First-principles data

Crystal; Symmetry; System; Method; EA [eV]
SrHOBr; C2/m; (010) face, d_slab = 4.2 Å; GGA-PBEsol; 1.73
MgLa2O4; Cmce; (110) face, d_slab = 10.0 Å; GGA-PBEsol; 1.57
Be3N2; P63/mmc; (10-10) surface, 7.4 Å film; DFT-LDA; 1.56
CsLiTlBi; R3m; (11-20) face, d_slab = 9.8 Å; HSE12; 2.36
Sr2SbBr; -; (001) film, about 10 Å thick ({100} on the underlying cubic axes), with P for the outermost Sb; WC; 2.38
Li2CeN2; P-3m1; (10-11) face, d_slab = 10.7 Å; r2SCAN meta-GGA; 1.85
Cs2PbSbH; P21/m; (010) face, d_slab = 11.6 Å; PBEsol+D3(BJ); 2.20
Ag2HfCl6; -; Zn substituting for Ag in a sheet, 1 in 8; r2SCAN+rVV10; 4.16